Simulation summary

Calculations on Ca5CdO6 (No. 8) with DFT (PBEsol) yield a mean bond length between the Ca site and its 5 nearest neighbours of 2.308 Å.